| compound | symmetry | case | functional | remark | result |
|---|---|---|---|---|---|
| MnCo₄In₃ | R3̄m, rhombohedral | +0.5% isotropic strain within the (0001) plane | PET-OMat-S (machine-learned potential) | - | energy difference ΔE with respect to the unstrained lattice 0.610 meV/atom; average in-plane normal stress (+ tensile, − compressive) 1.351 GPa |
| KInS₂ | Pna2₁, orthorhombic | +2% isotropic strain within the (100) plane | DFT (r2SCAN) | - | energy difference ΔE with respect to the unstrained lattice 4.471 meV/atom; average in-plane normal stress (+ tensile, − compressive) 1.267 GPa |
| perovskite bismuth indate | Pna2₁, orthorhombic | under uniaxial strain of +1.6% in the [010] direction | DFT (r2SCAN) | - | energy difference ΔE with respect to the unstrained lattice 1.357 meV/atom; stress along the uniaxial loading direction (positive for tension) 2.096 GPa |
| copper carbodiimide | R3̄m, rhombohedral | under uniaxial strain of -4.5% in the [0001] direction | MACE-MPA-0 (machine-learned potential) | - | energy difference ΔE with respect to the unstrained lattice 14.39 meV/atom; stress along the uniaxial loading direction (positive for tension) -9.786 GPa |
| Mg2Au2Ga | Immm | +1% biaxial strain in the (010) plane | PET-MAD-S 1.6 (machine-learned potential) | - | energy difference ΔE with respect to the unstrained lattice 1.200 meV/atom; average in-plane normal stress (+ tensile, − compressive) 1.028 GPa |
| 413 MAX phase Ti₄AlN₃ | - | +2% isotropic strain within the (101̄0) plane | MACE-MPA-0 (machine-learned potential) | - | energy difference ΔE with respect to the unstrained lattice 12.17 meV/atom; average in-plane normal stress (+ tensile, − compressive) 8.232 GPa |
| Sc₂PdSb₃ | P4̄m2, tetragonal | +1.5% isotropic strain within the (001) plane | DFT (PBEsol) | doubtful | energy difference ΔE with respect to the unstrained lattice 4.244 meV/atom |
| Chevrel-phase Mo₃S₄ | - | under uniaxial strain of -0.75% in the [11̄00] direction | non-SCC DFTB+LJ (tight binding) | - | energy difference ΔE with respect to the unstrained lattice 0.379 meV/atom; stress along the uniaxial loading direction (positive for tension) -0.735 GPa |